First-principles data

With HSE06+D3, we obtain for CH5PO (space group C2/m) a volume of 10 A^3/atom.

Experiment gives PbF2 (phase not stated) a band gap of 5.8 eV (300 K). With HSE06 hybrid DFT, we obtain for PbF2 (space group P-62m) a calculated E_gap of 4.4 eV.

In experiments on Zn2Zr (Fd-3m), the saturation moment per atom is 0.0523 μB (polycrystal, zero field, extrapolated from 2-4 T, magnetization). With DFT (PBE), we obtain for C15 Zn2Zr a magnetization M of 0.3 μB/atom.

With HSEsol, we obtain for Ra2SrP2 (radium strontium phosphide) (space group P-3m1) a volume of 35 A^3/atom.

With DFT (PBE), we obtain for CsMn4F12 (cesium manganese fluoride) (space group R3) a maximum local moment m_max of 3.85 Bohr magnetons, a μ0M of 0.66 T and an energy gain of the FM state over the most stable alternative spin configuration of 8.1 meV per magnetic atom.

Calculations on TaWB4 (tantalum tungsten boride) (space group P63mc) with r2SCAN meta-GGA yield a volume of 9 A^3/atom.

Calculations on F2Ni2O (space group P-3m1) with r2SCAN+rVV10 yield a calculated direct band gap of 3.09 eV.

Calculations on YOs2B2 (space group Fddd) with r2SCAN meta-GGA yield a volumetric mass density of 11.20 g/cm^3, a cohesive energy of the solid of 7.09 eV per atom and a DOS at EF of 0.30 per eV per atom.